Calculated properties

CoTlAsCl₆ (P312, trigonal) was studied in r2SCAN+U+rVV10, where its formation energy per atom equals -0.91 eV/atom. Within r2SCAN meta-GGA, Y6Au2Al (Immm) is found to have a formation energy per atom of -0.52 eV/atom. Within r2SCAN meta-GGA, Zn₄AuCu₄ (I4/mmm, tetragonal) is found to have a formation energy per atom of -0.10 eV/atom. Cs2Au2ThSe4 (C2/m) was studied in r2SCAN+rVV10, where its formation energy per atom equals -1.22 eV/atom. Within r2SCAN meta-GGA, Mn5Ge3B (P63/mcm) is found to have a formation energy per atom of -0.18 eV/atom. Within r2SCAN meta-GGA, PtNi₂Ge (Cmcm, orthorhombic) is found to have a formation energy per atom of -0.21 eV/atom. Within r2SCAN meta-GGA, Ga₅NiLu₃ (P-62m, hexagonal) is found to have a formation energy per atom of -0.71 eV/atom. Sr3Ti2TaO9 (P-3m1) was studied in r2SCAN+U, where its formation energy per atom equals -3.42 eV/atom. Ir₂Rh₄Zr₂B (I4/mmm, tetragonal) was studied in r2SCAN meta-GGA, where its formation energy per atom equals -0.89 eV/atom. CuRbCsAs (Ama2, orthorhombic) was studied in r2SCAN+rVV10, where its formation energy per atom equals -0.42 eV/atom. Within r2SCAN+rVV10, La6Ir2Te3Se (C2/m) is found to have a formation energy per atom of -1.58 eV/atom. Within r2SCAN+U, Fe₄(OH)₁₂·H₂O (P1, triclinic) is found to have a formation energy per atom of -1.26 eV/atom.